Computed values

| formula | symmetry | method | formation energy per atom [eV atom⁻¹] |
|---|---|---|---|
| NbMoI8 | Ccc2 | r2SCAN+rVV10 | -0.42 |
| EuMgO6SrW | F-43m, cubic | DFT-r2SCAN | -3.00 |